Crystal  Space group  Theory  Density of states within about 0.2 eV of the Fermi level [states/eV per atom]  Mean Fermi velocity [10⁵ m/s]
Cu2STe  P4mm  LDA  0.629  4.423